r2SCAN+U predicts that Fr2LiPuI6 [Fm-3m] has an energy above hull of 0.0 meV/atom and a density of 5.36 g/cm³.
r²SCAN gives BaSr3Ca4 [Immm] a formation energy of 0.07 eV per atom.
r²SCAN gives FeIrSi [Pnma] an electrons per atom (filled shells, Fe 3d) of 6.7, a band centre from the Fermi level (filled shells, Fe 3d) of -3.09 eV, an electrons per atom (filled shells, Ir 5d) of 8.1, a band centre from the Fermi level (filled shells, Ir 5d) of -3.94 eV, an electrons per atom (filled shells, Si 3p) of 2.9 and a band centre from the Fermi level (filled shells, Si 3p) of -5.37 eV.
r²SCAN gives ErRhIn [P-62m] a mean Bader basin volume (Er) of 16.1 Å³, a mean Bader basin volume (Rh) of 24.4 Å³ and a mean Bader basin volume (In) of 21.3 Å³.
r2SCAN+rVV10 gives KBr2F8 [C2/m] a hole mass (along c) of 0.78 m_e, a hole mass (normal to the bc plane) of 35 m_e and a hole mass (along b) of 39 m_e.
r²SCAN gives V4GaSnN2 [P-6m2] a mean Bader basin volume (V) of 9.8 Å³, a mean Bader basin volume (Ga) of 19.6 Å³, a mean Bader basin volume (Sn) of 22.8 Å³ and a mean Bader basin volume (N) of 10.4 Å³.
r²SCAN predicts that Pd8TeSe2 [C2/m] has a calculated band gap with spin-orbit coupling of 0.00 eV.
r²SCAN predicts that Ca3Pt2Au [P4/mmm] has an interband ε2 (3 eV) of 5.3 and an interband ε2 (5 eV) of 4.3.
r2SCAN + spin-orbit coupling predicts that C13H13NO3S [P-1] has a valence spin splitting of 0.00 meV, a valence spin splitting coefficient α of 0.00 eV Å, a conduction spin splitting of 0.00 meV and a conduction spin splitting coefficient α of 0.00 eV Å.
r2SCAN+rVV10 predicts that CdAl2Te3Se [P1] has a nearest neighbours (Al–Se) of 2.41 Å, a nearest neighbours (Al–Te) of 2.62 Å and a nearest neighbours (Cd–Se) of 2.69 Å.
r²SCAN predicts that LaMg9Al3 [C2/m] has an interband ε2 (0.5 eV) of 97, an interband ε2 (0.75 eV) of 80, an interband ε2 (1 eV) of 65, an interband ε2 (1.25 eV) of 56, an interband ε2 (1.5 eV) of 44 and an interband ε2 (2 eV) of 23.
r²SCAN predicts that La2Ni3AuSn4 [P-4m2] has a mean Bader basin volume (La) of 22.7 Å³, a mean Bader basin volume (Ni) of 17.0 Å³, a mean Bader basin volume (Au) of 24.2 Å³ and a mean Bader basin volume (Sn) of 22.8 Å³.
r2SCAN+U+rVV10 predicts that Cs3RbMn2Br8 [P-3m1] has a magnetic moment of 0.00 μB per atom.
r2SCAN+rVV10 predicts that Ba2MnTeSe2 [Pnma] has a mean Bader basin volume (Ba) of 28.2 Å³, a mean Bader basin volume (Mn) of 15.1 Å³, a mean Bader basin volume (Te) of 43.9 Å³ and a mean Bader basin volume (Se) of 38.3 Å³.
r²SCAN predicts that TlAlGeO4 [P31c] has a mean Bader basin volume (Tl) of 29.3 Å³, a mean Bader basin volume (Al) of 3.5 Å³, a mean Bader basin volume (Ge) of 7.6 Å³ and a mean Bader basin volume (O) of 17.2 Å³.
r²SCAN gives AcMoO4Br [C2/m] a hole mass (along c) of 0.48 m_e.